1. F3 Li2 Rb1 (I4/mmm): DFT (r2SCAN) electron effective mass 0.58 m₀
2. Mg6 O3 S1 Se2 (P1): DFT (PBEsol) mean high-frequency relative permittivity 4.519, long-wavelength index of refraction (isotropic average) 2.126
3. C1 Si1 Sn1 (P$\bar{3}$m1), -1.5% uniaxial strain parallel to [1$\bar{1}$00]: hybrid DFT (HSE06) average volume per atom 17.5 Å3/atom
4. Ba1 Bi2 O4 (R$\bar{3}$m): GW (G0W0@r²SCAN) calculated VBM–CBM gap 3.41 eV